Simulation summary

1. clean a-InGaZnO₄ slab, surface Zn atom (bonded to 3 O, and to N of the adsorbate; 1.5 Å below the adsorbate-free surface's top heavy atom; one of 2 alike) beside intact adsorbed SiMe2(NMe2)2, 0.86 nm⁻² coverage: r²SCAN+rVV10 (remark: one small patch, and a learned potential made the glass) d_min(Zn–O) 1.91 Å, longest Zn-O bond distance 2.01 Å, interatomic distance of the Zn-N bond (substrate to adsorbate) 2.13 Å